Within r2SCAN, Cd1 O7 S2 (space group No. 19) is found to have a volume per atom of 15 Å3/atom.
Within r2SCAN, Co2GaAl4 (space group Cmcm) is found to have a volume per atom of 14 Å3/atom.